Simulation summary

## YPdGe2 (Cmcm)
PBEsol results
density of states within about 0.2 eV of the Fermi level: 0.317 states/eV per atom

## Y8Ag2Ga (C2/m), (100)-oriented surface, 8.4-Å-thick slab
LDA results
density of states within about 0.2 eV of the Fermi level: 1.286 states/eV per atom

## Mo2GaC (R3m), (11-20) surface, 9.0 Å film
HSE12 results
density of states within about 0.2 eV of the Fermi level: 0.406 states/eV per atom

## BaPdAg2 (R-3m)
PBEsol results
density of states within about 0.2 eV of the Fermi level: 0.406 states/eV per atom
mean Fermi velocity: 6.240 10⁵ m/s